chalcopyrite ZnSnAs₂ (110), 4.1 Å film | optB88-vdW | IP: 5.2 eV
ZrTiO₄ (100) [No. 51], 3.9 Å film | r²SCAN+rVV10 | IP: 7.4 eV
SnGeO₄ (001) [No. 88], 5.4 Å film | MS2 | IP: 8.0 eV
CuGaBr₄ [No. 10], two-dimensional crystal, 3 layers | r²SCAN | IP: 5.3 eV
Al₅PAs₃Sb (010) [No. 8], 8.1 Å film | HSE06@PBE | IP: 5.7 eV
In₄Se₃S [No. 8], two-dimensional crystal, 1 layer | r²SCAN+D3(BJ) (remark: doubtful) | IP: 6.3 eV
Ga₂TeSe [No. 186], two-dimensional crystal, 2 layers | LDA (remark: doubtful) | IP: 5.7 eV
Ge₄S₂SeTe, two-dimensional crystal | GGA-PBEsol (remark: doubtful) | IP: 4.3 eV
chalcopyrite AgGaS2 [I-42d], (110) surface, 4.1 Å film | rSCAN | IP: 6.6 eV
IrCoGeSi (100) [No. 4], 4.6 Å film | r²SCAN | IP: 4.9 eV
wurtzite MgTe [P63mc], (10-10) surface, 4.0 Å film | GGA-PBEsol | IP: 5.9 eV
SnSi₂CGe₂ (112̄0) [No. 156], 3.8 Å film | HSEsol | IP: 5.3 eV